Computed values

[r2SCAN on HSE06 geometries] silicon-I, Si interstitial, charge +1, spin 1/2, about C3v symmetry, nucleus: Si with 5 Si at 2.35 to 2.52 Å, 2.52 Å from the atom with the most spin, mean of 3 alike (remark: this charge is never the stable one; the isotropic part lacks core polarization): A_iso(²⁹Si) = -4.12 MHz, anisotropic ²⁹Si hyperfine constant b (A∥ = a + 2b) = -0.76 MHz